formula & symmetry & functional & result \\
\hline
NbInMg2O6 & R3, rhombohedral & r²SCAN+SOC & spin splitting of the valence band 22 meV; energy separation of the spin-split conduction bands 2 meV; conduction-band spin-splitting constant α 0.07 eV Å \\
Zn3Ag & Imm2, orthorhombic & r2SCAN meta-GGA & real relative permittivity (n² − k²) at 633 nm -5.6; optical dielectric constant (imaginary part, 633 nm) 28 \\
AlIr5Y2B2 & P4/mbm, tetragonal & r2SCAN meta-GGA & average Bader charge of Y 1.73 e; average Bader charge of Ir -1.10 e; average Bader charge of Al 2.04 e; average Bader charge of B 0.01 e \\
Au5LaSi2 & Immm, orthorhombic & r2SCAN meta-GGA & plasma frequency 4.75 eV; rms Fermi velocity ⟨v_F²⟩^(1/2) 7.33 ×10⁵ m/s; product of resistivity and mean free path 16.6 ×10⁻¹⁶ Ω m²; min. plasma freq. 4.55 eV; Drude plasma energy (maximum over directions) 5.05 eV; product of resistivity and electron mean free path along the most favourable axis 14.9 ×10⁻¹⁶ Ω m² \\